| Crystal | Space group | Functional | Result |
|---|---|---|---|
| PdAgAu6 | Amm2 | DFT-r2SCAN | stiffness matrix element C11 211 GPa; stiffness matrix element C12 115 GPa; stiffness matrix element C13 116 GPa; stiffness matrix element C22 204 GPa; stiffness matrix element C23 139 GPa; stiffness matrix element C33 198 GPa |
| Y6C2SeS3 | C2/m | DFT-r2SCAN | absorption cross section per unit volume of a small sphere in water from 400 to 700 nm 13 μm²/μm³; absorption cross section per unit volume of a small sphere in water from 700 to 1350 nm 18 μm²/μm³ |